Calculated properties

We ran LAK on r2SCAN geometries on a Zn atom (bonded to 4 O; 3.50 Å from the defect) at interstitial H (charge -1; as H on metal; nearest metals Ga at 1.7 Å, Zn at 1.7 Å, Ga at 3.0 Å, In at 3.3 Å and Ga at 3.4 Å) in amorphous InGaZnO4 (remark: such values missed their lab check; a learned potential made the glass; the structure isn't a minimum in HSE06; usually not the lowest form at this charge) and found that its C_Q(⁶⁷Zn) is 32.0 MHz.